DFT results

## Y10Ge5Sb (Amm2), interstitial N
DFT (r2SCAN) results
N–host binding energy for a single guest atom: 3.62 eV
relaxation volume of one N interstitial: -4.5 Å³

## Y4Mg3Si2 (Amm2), interstitial N
DFT (r2SCAN) results
N–host binding energy for a single guest atom: 3.43 eV
relaxation volume of one N interstitial: -1.7 Å³
net cell magnetic moment change ΔM for one added N atom: 0.26 μB

## Hf3Cu2Ga (Fd-3m, cubic), N interstitial
DFT (r2SCAN) results
remark: in a cell of 24 atoms
N–host binding energy for a single guest atom: 4.72 eV
relaxation volume of one N interstitial: -0.1 Å³

## Ba3CaAl8 (Pmma, orthorhombic), N interstitial
DFT (r2SCAN) results
N–host binding energy for a single guest atom: 1.85 eV
relaxation volume of one N interstitial: 10.9 Å³
net cell magnetic moment change ΔM for one added N atom: 0.00 μB